Compound	Space group	Case	Theory	Result	measured
NaIn2Cl3	Immm	-	PET-MAD-S 1.6 (machine-learned potential)	lowest optical phonon frequency at Γ (imaginary shown as negative) -64.95 cm⁻¹	-
AgAl3NiPt	P4mm, tetragonal	on the lattice of PtNiCuAl3	MACE-MPA-0 (machine-learned potential)	lowest optical phonon frequency at Γ (imaginary shown as negative) 79.42 cm⁻¹	-
TiPSe	Immm	-	DFT-PBEsol	lowest optical phonon frequency at Γ (imaginary shown as negative) 137.7 cm⁻¹	-
hexagonal La2O3	P-3m1, trigonal	+1.5% uniaxial strain along [11-20]	DFT-r2SCAN	lowest optical phonon frequency at Γ (imaginary shown as negative) 101.8 cm⁻¹; ε∞ (isotropic average) 4.452; polarization-averaged long-wavelength refractive index 2.110	unstrained La2O3 (P-3m1): electronic permittivity 4 (from refractive index squared), refractive index 1.89 (at 2000 nm)
La2Al2O2Se3S	Pmc21	-	HISS	lowest optical phonon frequency at Γ (imaginary shown as negative) 64.09 cm⁻¹	-
Cd4Hg2S3Se2Te	Cm, monoclinic	-3.6% biaxial strain in the (001) plane	SG4	lowest optical phonon frequency at Γ (imaginary shown as negative) 16.36 cm⁻¹	-
FGeLaN2	Cmcm, orthorhombic	-2.4% uniaxial strain along [100]	PET-OMat-S (machine-learned potential)	lowest optical phonon frequency at Γ (imaginary shown as negative) 64.18 cm⁻¹	-
GaIn5P4Sb2	C222, orthorhombic	+1% uniaxial strain along [010], other dimensions held	SG4	lowest optical phonon frequency at Γ (imaginary shown as negative) 40.33 cm⁻¹	-
Ag10PtAu	Fmmm	+1.5% biaxial strain in the (100) plane	MACE-MPA-0 (machine-learned potential)	lowest optical phonon frequency at Γ (imaginary shown as negative) 38.83 cm⁻¹	-
PtRh	P4/nmm, tetragonal	-	DFT-HSE06	lowest optical phonon frequency at Γ (imaginary shown as negative) 86.54 cm⁻¹	-
Br6Pb2Sn	R-3m, rhombohedral	at 4 GPa	r2SCAN+rVV10	lowest optical phonon frequency at Γ (imaginary shown as negative) 26.94 cm⁻¹	-
ScInS3	P21/m	-0.75% uniaxial strain along [010]	r2SCAN+D3(BJ)	lowest optical phonon frequency at Γ (imaginary shown as negative) 28.06 cm⁻¹	-
Fe2S4Sr	I4/m, tetragonal	-	DFT-HSE06	lowest optical phonon frequency at Γ (imaginary shown as negative) -64.91 cm⁻¹	-
NbSbZr	I4/mmm, tetragonal	-2% biaxial strain in the (100) plane	DFT-r2SCAN	lowest optical phonon frequency at Γ (imaginary shown as negative) 84.39 cm⁻¹	-
OSc3	P6322, hexagonal	-	SevenNet-0 (machine-learned potential)	lowest optical phonon frequency at Γ (imaginary shown as negative) -235.6 cm⁻¹	-
A15 SiV3	-	-2% uniaxial strain along [110]	DFT-r2SCAN	lowest optical phonon frequency at Γ (imaginary shown as negative) 109.4 cm⁻¹	-